First-principles data

| crystal | symmetry | theory | remark | formation energy per atom [eV per atom] | measured |
|---|---|---|---|---|---|
| tantala (Ta2O5) | Pmmn | LDA | doubtful | -3.32 | Ta2O5 (phase not stated): formation enthalpy = -2062 kJ/mol |